compound & theory & remark & result \\
\hline
amorphous Si71P15Mg14 oxide & r2SCAN+rVV10 & a learned potential made the glass; this method failed its lab check; its conductivities tend to be low & κ$_{AF}$ at 300 K 0.910 W/(m K); D$_{th}$ at 300 K 0.501 mm²/s \\
non-crystalline 42TiO$_{2}$–33.1ZrO$_{2}$–10.5Nb$_{2}$O$_{5}$–14.4SiO$_{2}$ (mol%) & r2SCAN+rVV10 & a learned potential made the glass & harmonic phonon specific heat at 500 K 0.668 kJ/(kg K); harmonic phonon specific heat at 600 K 0.695 kJ/(kg K) \\
non-crystalline Si$_{40}$N$_{35}$H$_{25}$ (mass density 2.355 g cm⁻³) & r2SCAN+rVV10 & a learned potential made the glass & Cahill minimum lattice thermal conductivity at 300 K 1.4 W/(m K); Cahill–Pohl κ$_{min}$ in the high-temperature limit 1.9 W/(m K); longitudinal sound speed c$_{L}$ 8.06 km/s; S-wave velocity 4.72 km/s \\
non-crystalline 75HfO$_{2}$–8.7Sc$_{2}$O$_{3}$–16.3TiO$_{2}$ (mol%) & r2SCAN+rVV10 & a learned potential made the glass & volumetric mass density 7.83 g cm⁻³ \\